Fe2 Os1 P8 Ru1 (C2/m, No. 12), under uniaxial strain of +1% in the [001] direction by SevenNet-0+D3(BJ) (machine-learned potential) => lowest optical phonon at the zone centre (negative if imaginary) -155.2 cm⁻¹
pseudowollastonite-type SrSiO3, (100) plane strained biaxially by +1.6%, remaining dimensions unchanged by PET-OMAD-S (machine-learned potential) => lowest optical phonon at the zone centre (negative if imaginary) 78.14 cm⁻¹